formula, case, method, remark, solute segregation energy from its most stable site in bulk Ru to the most favourable segregation site (negative for exothermic segregation) [eV]
Co-decorated (11-24)[1-100] symmetric tilt grain boundary in hcp Ru, 1.55 at/nm² of solute, DFT (PBEsol), the same calculation in r2SCAN missed its lab check, -0.36